DFT results

formula & case & theory & remark & result \\
\hline
Si(100)-(2×1), with one F on each dimer atom & etch step (*Si)2(*SiF)SiF + HF(g) → (*Si)(*SiF)SiF2 + *SiH (HF breaking the Si-Si back bond; biaxially strained by -2%), 1.14 nm² cell & HSE06-D3(BJ)//r2SCAN+rVV10 & not checked against measurements & adsorption energy before reaction (negative if bound) -0.31 eV; reaction energy (from the separated reactants to the product) -0.49 eV \\
α-cristobalite SiO2(101) with 4.9 single Si-OH groups per nm² & reaction O-SiMe3* + AlMe2(OiPr) → O-AlMe(OiPr)* + SiMe4 (inhibitor's displacement; following O-H* + SiMe3(NMe2) → O-SiMe3* + HNMe2; the grafted Si is bonded to one O of the surface), 1.63 nm² cell & ωB97M-V//r2SCAN+rVV10 & not checked against measurements & adsorption energy before reaction (negative if bound) -1.55 eV; reaction energy (from the separated reactants to the separated products) -1.22 eV; reaction energy (from the separated reactants to the separated products, at the best site found) -1.52 eV; reaction energy (from the separated reactants to the adsorbed products, before desorption) -1.74 eV; desorption energy of the gaseous product 0.51 eV \\